First-principles data

Compound  Space group  Functional  Result
KMnMoO4F  C2/c, monoclinic  HSE06  calculated min. direct gap 4.23 eV; calculated band gap including spin-orbit coupling 4.21 eV
AlMoO4  Cmmm, orthorhombic  r²SCAN  maximum local magnetic moment 0.31 Bohr magnetons; saturation magnetisation μ_0M_s 0.00 T; energy gain of the FM state over the most stable alternative spin configuration -31 meV per magnetic atom
Y2PtP2S  Pm  r2SCAN+rVV10  formation energy per atom -1.63 eV/atom
TaNbMoAu  P4/nmm, tetragonal  r²SCAN  formation energy per atom -0.10 eV/atom